Computed values

C2H8AgClN2O4 in P2_1/c, #14 / r2SCAN+rVV10 / bulk modulus: 23 GPa
YSc4S6 in Cmcm, #63 / DFT-r2SCAN / Im ε_inter at ħω = 0.5 eV: 28 / Im ε_inter at ħω = 0.75 eV: 12 / Im ε_inter at ħω = 1 eV: 6.9 / Im ε_inter at ħω = 1.25 eV: 6.2 / Im ε_inter at ħω = 1.5 eV: 7.3 / Im ε_inter at ħω = 2 eV: 2.3
ScPt9In2 in P4/mmm / DFT-r2SCAN / mean Bader basin volume V_Bader of Sc: 9.1 Å^3 / mean Bader basin volume V_Bader of Pt: 17.5 Å^3 / mean Bader basin volume V_Bader of In: 12.8 Å^3
Cu3Ag in C2/m, #12 / DFT-r2SCAN / Im ε_inter at ħω = 0.5 eV: 78 / Im ε_inter at ħω = 0.75 eV: 25 / Im ε_inter at ħω = 1 eV: 9.0 / Im ε_inter at ħω = 1.25 eV: 3.9 / Im ε_inter at ħω = 1.5 eV: 2.2 / Im ε_inter at ħω = 2 eV: 6.3
BaSc2Se4 in Cmcm, #63 / r2SCAN + SOC / valence-band split-off energy: 0.36 eV / hole-band spin splitting: 0.00 meV / VB spin-splitting coefficient α: 0.00 eV Å / conduction-electron spin splitting: 0.00 meV / k-linear conduction-band spin-splitting coefficient: 0.00 eV Å
CaLa2NbO6 in R-3, #148 / DFT-r2SCAN / m_e*: 4.70 m_0
Ru2Sb3As in Pm / DFT-r2SCAN / occupation n_4d per Ru atom: 7.5 / ruthenium 4d band centre (filled states only, valence band top at zero): -2.39 eV / occupation n_5s per Sb atom: 1.6 / antimony 5s band centre (filled states only, valence band top at zero): -9.44 eV / occupation n_5p per Sb atom: 3.2 / antimony 5p band centre (filled states only, valence band top at zero): -3.33 eV
FrTlMnCl4 in P2_1/m, #11 / r2SCAN+U+rVV10 shifted to the HSE06 gap / direct absorption onset at α = 1 μm⁻¹: 4.76 eV / theoretical energy difference ΔE (absorption onset minus band gap): 0.07 eV / direct absorption onset at α = 10 μm⁻¹: 5.26 eV / α_dir(589 nm): 0.00 per μm / theoretical maximum power conversion efficiency of a 0.5 μm thick solar cell from direct absorption: 0.0 %
CaZnNiF6 in P4_2nm, #102 / DFT-HSE06 / theoretical smallest direct band-gap energy E_g,dir: 6.48 eV
CaPt4Zn4 in P4_2/nmc, #137 / DFT-r2SCAN / volume-normalised absorption cross-section of a small spherical particle in water over 400–700 nm: 20 μm²/μm³ / volume-normalised absorption cross-section of a small spherical particle in water over 700–1350 nm: 5.4 μm²/μm³
Li2(BH4)(NH2) in R-3, #148 / DFT-r2SCAN / effective mass of holes in the a–b plane: 19 m_0
Cs2SiF6 in Fm-3m, #225 / DFT-r2SCAN / m_e*: 0.53 m_0